First-principles data

HSE06 predicts that the (011) face of AgMnPO4 (silver manganese phosphate) (space group No. 2) (top layer 4 O, then Mn, from the bulk band edges) has an ionization potential (IP) of 7.1 eV.